crystal	case	functional	remark	result
rhombohedral GeTe	In on the Ge site	HSE06	-	distance from the In atom to its nearest neighbour, Te (charge 0) 2.95 Å; displacement of the In atom from the lattice site (charge 0) 0.05 Å; distance from the In atom to its nearest neighbour, Te (charge -1) 3.06 Å; displacement of the In atom from the lattice site (charge -1) 0.13 Å
CH$_{3}$CHCHN(CH$_{3}$)CH$_{3}$ on Al-terminated θ-CuAl$_{2}$(001)	-	detailed balance with unit sticking on r2SCAN+rVV10//rev-vdW-DF2	the same calculation in rev-vdW-DF2 missed its lab check on binding energies	log10 of the desorption rate constant in s⁻¹ (200 °C) 0.3; log10 of the desorption rate constant in s⁻¹ (300 °C) 3.6; log10 of the desorption rate constant in s⁻¹ (400 °C) 6.0